| Formula | Space group | System | Method | Result |
|---|---|---|---|---|
| Th2Tl3 | P4/m, #83 | - | r2SCAN | incompressibility 66 GPa |
| Sc2MgZn3 | P-3m1, #164 | - | r2SCAN | incompressibility 76 GPa |
| Zr2SnO6 | P-31m, #162 | - | G0W0 with spin-orbit coupling | calculated energy band gap 4.36 eV |
| Ti3Sn | Pm-3m, #221 | - | r2SCAN+rVV10 | highest magnetic moment on any atom 1.05 μB; magnetisation μ_0M 0.63 T; Fermi-level spin polarization magnitude 53 %; energy of the lowest non-ferromagnetic order relative to the ferromagnetic state 12 meV per magnetic atom |
| Sc3TaCo4 | P4/mmm, #123 | (1 1 1) surface plane | r2SCAN | surface formation energy 2.15 J m⁻² |
| PbTi2O6 | C2/m, #12 | - | Boltzmann equation in r2SCAN | wave-like tunneling fraction of the lattice thermal conductivity at 300 K from the Boltzmann transport equation with r2SCAN 8.79 %; κ_L,max/κ_L,min (r2SCAN, 300 K) 1.5; lattice thermal conductivity along the least conductive direction at 300 K (r2SCAN) 4.77 W m-1 K-1; mean relative phonon linewidth at 300 K (r2SCAN) 3.1 %; Tr(κ_L)/3 at 300 K from DFT (r2SCAN) and the Boltzmann transport equation 5.71 W m-1 K-1 |
| ScRhGa3 | Pnma, #62 | - | r2SCAN | magnetization M 0.00 Bohr magnetons per atom |
| TlBiP2Se6 | P21/c | - | r2SCAN+rVV10 | magnetization M 0.00 Bohr magnetons per atom |